With OFR2, we obtain for Mo6B3C (space group No. 38) a density of states within about 0.2 eV of the Fermi energy of 0.506 states/eV per atom. Calculations on SnBaS2 (space group No. 6) with DD-PBE0+SOC yield a calculated minimum direct band gap of 1.364 eV. Measurements on SnBaS2 (monoclinic, P21/c) find a band gap of 2.4 eV. With PET-OMat-S (machine-learned potential), we obtain for MgHgZn2Se4 (space group P3m1) (remark: without LO-TO splitting) an ω_max(Γ) of 297 cm⁻¹. With LDA, we obtain for RbNa2BN2 (space group I4/mmm) a hole effective mass (harmonic mean over directions) of 2.181 m_0. Calculations on YNa2SbS4 (space group No. 10) with PBEsol yield a lowest q = 0 optical phonon frequency ν_opt (minus sign if imaginary) of 58.77 cm⁻¹, a one-third of the trace of the high-frequency dielectric tensor of 7.220 and a n_∞ (orientational average) of 2.687. With HISS, we obtain for CuAgHgGeSe3Te (space group P1) a cell volume per atom of 25.9 Å^3/atom. Calculations on Zn2HgS2Te (space group No. 44) with r²SCAN (remark: without LO-TO splitting) yield an ω_max(Γ) of 287 cm⁻¹. With r2SCAN+D4, we obtain for BiBa2SbO5 (space group No. 4) a cell volume per atom of 18.1 Å^3/atom. Calculations on Pd8TeS (space group No. 81) with HSE12s yield a cell volume per atom of 15.9 Å^3/atom. Calculations on Si3Ge2Sn (space group No. 119) (-3.6% uniaxial strain along [001]) with r²SCAN yield a mean transverse strain ε_trans of 1.070 %. Calculations on TiTa2GeSi5 (space group No. 5) with r²SCAN yield a mean bond length between the Ti site and its 10 nearest neighbours of 2.693 Å. With PBEsol, we obtain for Pt4Sc4Mg3Li (space group No. 2) a speed of sound (longitudinal, polycrystalline) of 4.349 km/s, a polycrystalline transverse sound velocity of 2.136 km/s and a θ_D from the mean sound velocity of 273.1 K.